Computed values

Q: What does PBE+D3(BJ) give for ordered Al0.25In0.75N [No. 156] (remark: doubtful: the cell and its end members may not have kept one structure)?
A: The ΔH_mix relative to AlN (P63mc) and InN (P63mc) is 103.0 meV atom⁻¹.

Q: What does PBEsol+D3(BJ) give for ordered Al0.5In0.5N [No. 156] (remark: doubtful: it includes the strain energy of another functional's geometry)?
A: The ΔH_mix relative to AlN (P63mc) and InN (P63mc) is 107.6 meV atom⁻¹.